At the PET-OMat-S+D3(BJ) (machine-learned potential) level, CaZnGeS₄ (space group No. 82) shows a bulk modulus B0 of 40 GPa.
According to r2SCAN, AlGa₃P₃As (space group No. 160) has a density of 4.010 g/cm³, an average nearest-neighbour interatomic distance of 2.372 Å, a lattice parameter a of 3.896 Å, a lattice constant c of 38.19 Å and an Al-site bond length averaged over the 4 nearest neighbours of 2.400 Å.
At the PBEsol level, ScPdSn (space group F-43m) shows a Debye temperature (elastic) of 267.9 K.
At the PET-OMat-S+D3(BJ) (machine-learned potential) level, Zr₂PtSe₃STe₂ (space group No. 8) shows a VRH shear modulus G of 23.93 GPa, a modulus of elasticity (Hill average) of 58.60 GPa, a Γ-point frequency of the computational cell's topmost phonon branch of 369.9 cm^-1 and a polycrystalline Poisson's ratio ν (Hill average) of 0.224.
At the LDA level, NbVW (space group P-3m1) shows a cell volume per atom of 15 Å^3/atom.
At the r2SCAN level, K2NiF4-type Ba₂ZrO₄ (+2% strain along [100], no Poisson relaxation) (remark: doubtful: two programs disagree under PBEsol) shows a shortest Ba–X distance (X in the first shell) of 2.642 Å.
According to r2SCAN+rVV10+SOC, the tin silicide Sn₃Si₅ (space group No. 160) has a cell volume per atom of 25 Å^3/atom.
At the rVV10 level, CdMg3S2Te2 (space group Pm) (+1.5% biaxial strain in the (001) plane, other dimensions held) shows a calculated energy band gap of 0.8 eV.
At the LDA level, the indium bismuth antimonide In₂BiSb (space group No. 99) shows an average DOS within approximately ±0.4 eV of the Fermi level of 0.342 states/eV per atom and an E_mix (ref. InBi and InSb, both P4/nmm) of 2.134 meV/atom.
According to r2SCAN, NiGa (space group Cmcm) (on the lattice of NbGa) has an average DOS within approximately ±0.2 eV of the Fermi level of 0.602 states/eV per atom and an avg. Fermi velocity vF of 4.926 10⁵ m/s.
At the HSE06 level, orthorhombic CsPbBr₃ (space group No. 62) (+1.6% axial strain in the [010] direction) shows a calculated lowest direct band-gap energy E_dir of 3.821 eV.
According to PBEsol, AlIn₄P₄Sb (space group No. 1) has a cell volume per atom of 26 Å^3/atom.